Calculated properties

crystal  system  theory  remark  result
slab model of the orthorhombic Pca21 HfO2 (011) surface (free-standing, 8 cation layers)  polar axis c, with 1 × (O added as a peroxide) on each face per 37 Å² cell  r2SCAN+rVV10  not checked against measurements; the bare film is only metastable; it may have no barrier to the lower form; only metastable  change in ionisation energy from the bare film (from the bulk band edge, mean of both faces) 0.23 eV
freestanding (110)-oriented tetragonal ZrO2 (P42/nmc) thin film with a thickness of 6 cation layers  indexed on a 3.6 × 3.6 × 5.2 Å cell, with 2 HF taken up on each face per 26 Å² cell  HSE06 on r2SCAN+rVV10 geometries  not checked against measurements; the bare film is only metastable; it may have no barrier to the lower form; sensitive to the arrangement of H; only metastable  change in ionisation energy from the bare film (from the bulk band edge, mean of both faces) -0.50 eV
a 5-atom Sn cluster on α-cristobalite SiO2(101) with 2.4 OSiMe3 and 2.4 OH per nm²  lowest form found, unreacted with the surface  r2SCAN+rVV10  this method missed its lab check; may include a change of the surface itself; includes a change of depth between the clusters  energy to split into adsorbed clusters of 3 and 2 atoms 3.81 eV
rutile germanium dioxide  As_Ge–Si_Ge pair, charge 0, spin 1/2, about C2v symmetry, nucleus: O with 2 Ge at 1.86 to 1.88 Å and 1 As at 1.95 Å, 1.95 Å from the atom with the most spin, mean of 2 alike  DD-PBE0 on HSE06 geometries  this charge is never the stable one  isotropic ¹⁷O hyperfine coupling a -116 MHz; axial ¹⁷O hyperfine coupling b (A∥ = a + 2b) -11.4 MHz; quadrupole coupling eQVzz/h of ¹⁷O 8.14 MHz; net spin on the atom (in its Voronoi cell) 0.074 electrons